Simulation summary

Q: What does PBEsol give for vanadium replacing tantalum (8-fold site) in hexagonal Al3 Ta4 (space group P6/mmm) (site fraction 1/16)?
A: The ΔE<sub>sub</sub> is 0.0 eV.